{"compound": "a-SiO2 with 4.1 surface OH sites per nm²", "system": "band of the rock of CH3 bonded to O (mixed with the O-C stretch of CH3 bonded to O; 5 modes per cell) at the reacting site after the step O-H* + O-Hf(OMe)3* → (O)2Hf(OMe)2* + MeOH (earlier: Hf(OMe)4 monomer binds at O-H and loses OMe as MeOH), 1.5 nm² cell", "method": "rev-vdW-DF2", "remark": "such values missed their lab check in r2SCAN+rVV10; one small patch, and a learned potential made the glass; the product may have lower forms", "ω_harm (intensity-weighted mean) [cm-1]": 1145}